MnInO(AsO4) (P-1)
functional: r²SCAN+U+rVV10
formation energy: -1.80 eV per atom